First-principles data

Crystal	Space group	Functional	Bulk modulus B [GPa]
InPd5Zr	#123	SG4	152